Calculated properties

TASK run on S_O near the a-HfO2/monolayer MoS2 interface, 1.2 Å into the amorphous HfO2 from interface 1, at a site bonded to 3 Hf (remark: one site in one model; a metastable level in HSE06; the glass itself may hold the carrier; includes a wider rearrangement of the stack; the same calculation in HSE06 missed its lab check) finished: defect level (+2/0) above the valence band edge of monolayer MoS2 = 0.66 eV, defect level (+1/0) above the valence band edge of monolayer MoS2 = 0.51 eV
HISS run on S vacancy decorated with 2 H atoms in the interfacial region of amorphous SiO2 on monolayer MoS2, 1.5 Å into the monolayer MoS2 from interface 1 (remark: one site in one model; the same calculation in HSE06 missed its lab check) finished: defect level (+2/+1) above the valence band edge of monolayer MoS2 = 0.30 eV, defect level (+1/0) above the valence band edge of monolayer MoS2 = 0.99 eV, defect level (0/-1) above the valence band edge of monolayer MoS2 = 1.25 eV